DFT results

- gaseous SiH2Ph, name: dihydrido(phenyl)silicon: PBE0-D3(BJ)//ωB97X-D3(BJ) (remark: not checked against measurements) vertical IP 7.51 eV, adiabatic ionization energy (AIE) 6.83 eV, electron affinity (vertical) 0.98 eV, EA (adiabatic) 1.39 eV, vertical photodetachment energy of the anion 1.84 eV
- amorphous Al2O3 with 7.2 OH per nm², reaction Mo(CO)6 → Mo(CO)5* + CO at a full inhibitor layer of methanesulfonic acid (bound by MeSO3H + OH* → CH3SO3* + H2O; 3.6 per nm²), 1.11 nm² cell, gas at 10 Pa: transition-state theory on optB88-vdW//r2SCAN+rVV10 (remark: not checked against measurements; an unconfirmed saddle; one patch of a glass that a learned potential made; the slab has a lower form; with estimated vibrations) log10(k/s⁻¹) from the adsorbed state at 250 °C -13.0
- purple plague (AuAl₂) in Fm3̄m, No. 225, Hᵢ defect, preferred site, H chemical potential from H₂(g): PBEsol on rescaled r2SCAN geometries (remark: not checked against measurements) solution energy E_sol excluding zero-point energy 0.93 eV, energy of solution corrected for zero-point vibrations using r2SCAN frequencies 0.98 eV
- wurtzite AlN in P63mc, N on Al's site, net spin 1 μB at charge +1 and 0 μB at charge 0: HSE (remark: such values missed their lab check) Franck–Condon relaxation energy in charge state +1 after a vertical transition from charge state 0 1.51 eV, S (q = +1, from the q = 0 geometry) 24, effective phonon energy at charge +1, +1/0 configuration coordinate 58 meV, Franck–Condon relaxation energy in charge state 0 after a vertical transition from charge state +1 0.93 eV, S (q = 0, from the q = +1 geometry) 12, effective phonon energy at charge 0, +1/0 configuration coordinate 68 meV